DFT results

DFT (r2SCAN) predicts that MgZrCl6 [P-31c] has a net magnetic moment of 0.0 μB per atom.
DFT (r2SCAN) gives the neutral point defect V_S in NaSr₃SiS₃ [P4̄2m] (S-rich limit) a formation energy of 5.0 eV.
DFT (r2SCAN) predicts that Mn₂B [P4/nmm] has a shear modulus of 46 GPa and a Young's modulus of 119 GPa.
DFT (PBEsol) gives HfZr₃SnB₂N₂ [P6₃mc] a formation energy of -1.3 eV per atom.
DFT (r2SCAN) gives La₂Te₃O₁₂ [C2/c] a hole self-trapping energy of 1.15 eV, a depth of the self-trapped hole's level of 3.00 eV and a depth of the level of a hole self-trapped on O of 3.00 eV.
DFT (PBEsol) gives the (202̄1) surface of Sc₃Ni₇B₂ [P6₃/mmc] (ISPIN = 1) a surface energy of 2.3 J/m².
DFT (r2SCAN) gives Sr32RhSn16 [I4mm] (remark: the magnetic order is undecided) a net magnetic moment of 0.0 μB per atom.
r²SCAN+rVV10 predicts that Cs₁₂Ag₅BiCuV₅Te₂₄ [P1] has a density of 5.10 g/cm³, an energy above competing phases of 40 meV/atom and a cohesive energy of 3.15 eV/atom.
DFT (r2SCAN) predicts that PtTcP8F24 [P-43m] (remark: the magnetic order is undecided) has a largest atomic moment of 0.96 μB and a magnetisation of 0.06 T.
DFT (r2SCAN) predicts that the (012) surface of HfTa₃Ni₂ [Fmm2] (ISPIN = 1) has a surface energy of 2.7 J/m².
DFT (r2SCAN) predicts that Ni₆Al₂C [Fm3̄m] has a formation energy of -0.4 eV per atom.
r²SCAN+rVV10 gives Nb2MoO6 [P42/mnm] a net magnetic moment of 0.0 μB per atom.